Simulation summary

NiFeO(AsO4) [P4_122, No. 91] | r2SCAN+U | max. AM spin splitting: 0.44 eV | average altermagnetic (AM) splitting of opposite-spin bands: 0.095 eV | stabilization energy of the best altermagnetic state over the best non-altermagnetic state: 7.4 meV per magnetic atom